DFT results

Mo2Rh5Pt2 (C2/m) / r²SCAN / mean Bader basin volume (Mo) 12.6 Å³ / mean Bader basin volume (Rh) 14.4 Å³ / mean Bader basin volume (Pt) 16.3 Å³
CInScY2 (P4/mmm) / r²SCAN / mean Bader basin volume (Y) 16.7 Å³ / mean Bader basin volume (Sc) 13.1 Å³ / mean Bader basin volume (In) 44.6 Å³ / mean Bader basin volume (C) 19.5 Å³